Computed values

When BiLaO2Te (space group P21/m) is calculated with HSE06, the average nearest-neighbor distance around Te (CN = 11) is 3.531 Å.